Computed values

At the r2SCAN+rVV10 level, a free-standing (0001) film of 7 cation layers cut from wurtzite (P63mc) GaN (2×2 cell, with 3 × (OH⁻ added on the positive face and H⁺ added on the negative face), doped with 1 Al for Ga per 35 Å² cell, dopants in the outermost cation layer at the polarization's negative face) (remark: not checked against measurements; sensitive to the arrangement of H) shows a dopant-induced shift in the vacuum-level step ΔE_vac (P+ surface minus P− surface) of 0.10 eV.
According to binary-encounter-Bethe (BEB) theory on G0W0 levels//ωB97X-D3(BJ), gaseous MgCpH (name: (cyclopentadienyl)hydridomagnesium) (remark: this method missed its lab check) has a peak electron-impact total ionization cross section (TICS) of 15.0 Å².
At the ωB97X-D3(BJ) level, the reactant complex of the gas-phase oxygen transfer CuI + N₂O → CuOI + N₂ (multiplicity: singlet) shows a r(N–O) of the scissile bond of 1.17 Å, a N-O Mayer bond order (bond broken by the reaction) of 1.89, a separation of the copper and oxygen atoms between which the reaction forms a bond of 4.19 Å and a Mayer bond index of the Cu-O bond that the reaction creates of 0.00.
According to rev-vdW-DF2, Si3H8 adsorbed on Si-terminated NiSi2(111) precovered with 15.6 Ni per nm² (1.15 nm² cell) (remark: this method missed its lab check on clean surfaces; an adsorbate has partly split; it may split as it lands) has an adsorption energy ΔE_ads (exothermic negative) of -3.30 eV.
According to ωB97M-V/C-PCM//B3LYP-D4, Si–H oxidation in Si(SiH₃)(OH)₂–H (Si model cluster) by ClO⁻(aq) (1 M etchant, +3 explicit H2O, multi-step oxidation) (remark: this method missed its lab check; only the oxidant's O transfer was searched, and its Cl transfer may be much faster) has a Gibbs energy of activation at 25 °C taken as the largest increase from the reactants or any preceding minimum of 61.3 kJ mol⁻¹ and a common logarithm of the transition-state theory (TST) rate per bond per second in 1 molar etchant at 25 °C of 2.0.
At the PBEsol on HSE06 geometries level, substitutional platinum on the titanium site in tetragonal strontium titanate (space group No. 140) (charge -1, spin 1/2, about C1 symmetry, nucleus: Pt with 6 O at 2.00 to 2.17 Å, part of the defect and with the most spin) (remark: some of the distortion may be the host's own) shows a Voronoi spin population of the atom of 0.491 electrons.
At the r2SCAN+rVV10 level, substitutional ruthenium on the antimony site in orthorhombic antimony trisulfide (Wyckoff position 4c, coordinated by 5 S at an average distance of 2.70 Å) (remark: this charge state isn't settled) shows a nearest-neighbour distance d_NN of Ru (neighbour: S), charge -1 of 2.25 Å, a Δr(Ru) from the lattice site, q = -1 of 0.30 Å, a nearest-neighbour distance d_NN of Ru (neighbour: S), charge -3 of 2.35 Å and a Δr(Ru) from the lattice site, q = -3 of 0.35 Å.
According to rev-vdW-DF2, the reaction Co(tmeda)Cl2* → CoCl2* + tmeda* on Si-terminated CoSi2(111) precovered with 6.1 I per nm² (1.49 nm² cell, tmeda: tetramethylethylenediamine) (remark: this method missed its lab check on clean surfaces' barriers; the layer rearranges into a higher form than its reference, and a lower one may exist; the search may have missed a lower arrangement of the layer; getting through the layer probably has a higher barrier) has a transition-state energy relative to the gas-phase reactant of -0.14 eV.
At the r²SCAN level, C substitution for Si at the Si-terminated CoSi₂(111) ∥ N-terminated wurtzite AlN(000-1) CSL interface (Γ = 1/1.10 atoms/nm², 9:13 interface supercell, twisted by 13.9°, AlN lattice strained 0.7% and 0.7%) (remark: this method missed its lab check; an idealized interface, with no sites tried inside the AlN; may depend strongly on the coverage; the conductor would break within itself first) shows a Rice-Wang ΔW_sep per solute, solute retained on the cleaved CoSi₂ surface (< 0 embrittling) of -0.04 eV and a ΔW_sep/A, solute on the CoSi₂ fracture surface of -0.01 J m-2.
According to BEEF-vdW on rev-vdW-DF2 geometries, an ordered monolayer of the sulfonic acid C8H18O3S (R-SO3H → RSO3* + H*, R = octyl, H* on a surface anion) on uncovered (110) surface of SnO₂ with the rutile structure (surface density 2.33 molecules per nm², 1 in each cell) (remark: not checked against measurements; sensitive to the slab's thickness) has a grafting energy per molecule from the vapour onto the ungrafted surface (favourable when negative) of -3.08 eV.
According to LAK on r2SCAN geometries, an In atom (bonded to 5 O; 2.79 Å from the defect) at an O vacancy with one H 2.7 Å away (charge -1; as H on metal; the missing O was bonded to 4 In; the metals nearest to the vacant site are In at 1.9 Å, In at 2.3 Å, In at 2.6 Å, In at 2.7 Å and In at 2.8 Å) in amorphous In-Ga-Zn oxide (In:Ga:Zn = 3:1:1) (remark: such values missed their lab check, which had only other elements; a learned potential made the glass; it may ionize in a larger cell; metals trap two of the electrons, and in HSE06 such forms are almost never as stable as charge +1) has an indium-115 quadrupolar coupling C_Q of -223 MHz.
At the GGA-PBEsol level, CdS (space group P63mc) (wurtzite structure, in shear on (0001) along [1-100], other stresses relaxed) (remark: not checked against measurements) shows an engineering shear strain at peak shear stress of 28 %.